LAK with a full core hole on r2SCAN geometries run on amorphous Ga-Zn oxide (Ga:Zn = 5:1), O atom (neighbours Ga at 1.89 Å (which has 4 O), Ga at 1.90 Å (4 O), Ga at 2.02 Å (5 O), Ga at 2.05 Å (5 O); 3.69 Å from the defect) at an O vacancy (charge +2; the missing O was bonded to 3 Ga; nearest metals Ga at 1.8 Å, Ga at 1.9 Å, Ga at 2.6 Å, Ga at 3.2 Å and Ga at 3.3 Å) (remark: such values missed their lab check; a learned potential made the glass; includes a lasting rearrangement of the glass) finished: O K-edge XAS onset shift vs. the same atom in the defect-free structure = 0.67 eV, change in oxygen K-edge X-ray absorption centroid energy from that of the same atom without the defect = -0.11 eV
r2SCAN with half a core hole run on low-density amorphous InGaZnO4 (4.75 g/cm³), O atom (neighbours Ga at 1.89 Å (which has 4 O), Zn at 2.00 Å (2 O), Zn at 2.13 Å (4 O), In at 2.21 Å (5 O); 2.5 Å from the defect) at an O vacancy (charge 0; the missing O was bonded to 2 In and 1 Zn; nearest metals Zn at 1.6 Å, In at 1.9 Å, In at 2.5 Å, Ga at 3.0 Å and Ga at 3.5 Å) (remark: such values missed their lab check; a learned potential made the glass) finished: O K-edge XAS onset shift vs. the same atom in the defect-free structure = -0.74 eV, change in oxygen K-edge X-ray absorption centroid energy from that of the same atom without the defect = -0.17 eV
r2SCAN with half a core hole run on amorphous In-Ga-Zn oxide (In:Ga:Zn = 1:3:6), O atom (neighbours Zn at 1.85 Å (which has 3 O), Ga at 1.96 Å (5 O), Zn at 1.98 Å (4 O), Zn at 2.10 Å (4 O); 3.27 Å from the defect) at an O vacancy (charge 0; the missing O was bonded to 4 Zn; nearest metals Zn at 1.6 Å, Zn at 1.8 Å, Zn at 1.9 Å, Zn at 2.6 Å and Ga at 3.5 Å) (remark: such values missed their lab check; a learned potential made the glass) finished: O K-edge XAS onset shift vs. the same atom in the defect-free structure = -0.20 eV, change in oxygen K-edge X-ray absorption centroid energy from that of the same atom without the defect = 0.09 eV
LAK with a full core hole on r2SCAN geometries run on a-InZnO (In:Zn = 2:1), O atom (of a hydroxyl; neighbours In at 2.16 Å (which has 6 O), In at 2.17 Å (5 O), In at 2.33 Å (5 O); H at 0.990 Å; 0.99 Å from the defect) at interstitial H (charge +1; as a hydroxyl; nearest metals In at 2.6 Å, In at 2.6 Å, In at 2.7 Å, Zn at 2.8 Å and Zn at 2.9 Å) (remark: such values missed their lab check; a learned potential made the glass) finished: O K-edge XAS onset shift vs. the same atom in the defect-free structure = 2.27 eV, change in oxygen K-edge X-ray absorption centroid energy from that of the same atom without the defect = 1.06 eV